First-principles data

crystal  space group  case  functional  theoretical smallest direct gap [eV]
CsCu2Cl2I  P21/m  -  HSE06  3.482
AsAuTe  No. 29  freestanding sheet, layer count 2  HSE06+D3  0.990